DFT results

Cs2Rb2K3NaS4 [Fmm2, orthorhombic] was studied in DFT-LDA, where its volume equals 30.6 Å³ per atom. Within SevenNet-0 (machine-learned potential), TiMo2Sb [P42/mmc, tetragonal] is found to have an elastic constant C44 of 40.73 GPa, a Poisson's ratio (Hill average) of 0.371, a longitudinal speed of sound in a polycrystal of 5.597 km/s, a transverse speed of sound in a polycrystal of 2.536 km/s and an elastic Debye temperature of 333.5 K.